Computed values

Fe(OH)F2 (I4122) by r2SCAN+U => density 2.56 g/cm³, energy above competing phases 27 meV/atom
BaCd2P2 (P-3m1) by r2SCAN+rVV10 => density 5.56 g/cm³, energy above competing phases -85 meV/atom, cohesive energy 3.15 eV/atom
Ag3V3O8 (P-3) by DFT-PBE => density 5.21 g/cm³, energy above competing phases 182 meV/atom, cohesive energy 5.06 eV/atom, states at Fermi level 0.53 per eV per atom
hexagonal rubidium sodium telluride (RbNaTe) (P6<sub>3</sub>/mmc, no. 194) by DFT-r2SCAN => density 3.47 g/cm³, energy above competing phases 47 meV/atom, cohesive energy 2.53 eV/atom